Simulation summary

Calculations on the (11-20) surface of AlInO3 (space group R3c) (10.3 Å film) with DFT (r2SCAN) yield an electron affinity of 4.42 eV. Calculations on the (11-20) surface of GaAlNAs (space group P3m1) (5.3 Å film) with DFT-LDA yield an electron affinity of 4.85 eV. Calculations on an ultrathin sheet of Sb2Te3 (space group R-3m) (1 layer) with hybrid DFT (HSE06) yield an electron affinity of 4.07 eV. With DFT (r2SCAN), we obtain for the CuPt-type GaAs0.5Sb0.5(11-20) surface (4.2 Å film) an electron affinity of 3.76 eV. With DFT (r2SCAN), we obtain for the (100) face of titanium tungsten oxide (TiWO5) (space group Pmn21) (3.8 Å film) an electron affinity of 4.12 eV. Calculations on the zinc-blende Si0.5Ge0.5(110) surface (5.9 Å film, hydrogen-capped) with optB88-vdW yield an electron affinity of 3.16 eV. With DFT-LDA, we obtain for the (10-10) surface of wurtzite AlN (space group P63mc) (10.8 Å film) an electron affinity of 3.27 eV. In the lab, AlN (wurtzite, P63mc) shows an electron affinity of 1.9 eV (298 K). Calculations on the (0001) face of indium gallium oxide (InGaO3) (space group R-3) (18.8 Å film) with DFT (PBEsol) yield an electron affinity of 4.51 eV.